Mo(CH2CHCH2)Cp adsorbed on Mo(321); rev-vdW-DF2; shortest bond between an Mo atom of the adsorbate and an Mo atom of the surface: 2.58 Å; minimum bond length from adsorbed-species carbon to surface molybdenum: 2.23 Å; minimum bond length from adsorbed-species hydrogen to surface molybdenum: 2.10 Å; longest molybdenum-carbon bond length in the adsorbate: 2.52 Å; longest carbon-carbon bond length in the adsorbate: 1.54 Å; d_C–H of the adsorbed species: 1.14 Å